## free-standing (110)-cut membrane of rutile-structured TiO₂ (P42/mnm) comprising 4 cationic layers, 2×1 cell, with 2 × (O replaced by 2 F) on each face per 38 Å² cell
PBEsol on r2SCAN+rVV10 geometries results
remark: not checked against measurements; these methods wrongly put other TiO2 phases below rutile
energy relative to the bulk rutile (P42/mnm) phase and free HF and H2O at 0 K: -137.5 meV per cation